Computed values

Formula  Space group  Case  measured  Method  Remark  Magnetization M [μ_B/atom]
Sc-Co-Sn compound ScCoSn  Fmmm, #69  -  -  LDA  -  0.00
Heusler TiCo2Sn  Fm-3m  -  saturation moment per atom = 0.5 μB (L2_1 Heusler)  LDA  -  0.44
CdMnBr2Cl2  -  sheet  -  rSCAN  -  0.83
MnPtS4 (manganese platinum sulfide)  P2/m, #10  -  -  LDA (VWN)+U  -  0.51
half-Heusler TiFeSb(1 1 0) slab  -  10.4 Å thick  -  PBEsol  -  0.22
TiO2 (titanium dioxide)  -  film, in (110) orientation,, thickness of about 12 Å, with substitution of the outermost O by Se  -  HSEsol  -  0.10
Fe2CoNi  Pmmm  -  -  LDA  -  1.48
KFe2As2 (potassium iron arsenide)  I4/mmm, #139  (1 0 1) surface plane, 3.6 Å thick  -  PBE  -  0.86
FeNiB2  Amm2  (010) surface, 4.3 Å film  -  RPBE  -  0.42
IrRhPt2O8 (iridium rhodium platinum oxide)  Immm, #71  -  -  SCAN  -  0.10
Cu2TiCr3S8  R-3m  -  -  PBEsol  -  0.57
NiPt  R-3m  (11-20) surface, 9.5 Å film  -  PBE  -  0.55
MnSeO3 (manganese selenite)  Pnma, #62  (1 0 0) surface plane, 6.0 Å thick  -  r2SCAN  not the ground state  1.00
Co  Fm-3m  (111) surface, 6.1 Å film  -  optB88-vdW  -  1.67
La4CuPtO8 (lanthanum copper platinum oxide)  Cmmm, #65  -  -  HSE03  -  0.07
Cr-Fe compound CrFe2  Fmmm, #69  (0 0 1) surface plane, 5.9 Å thick  -  PBEsol  not the ground state  1.18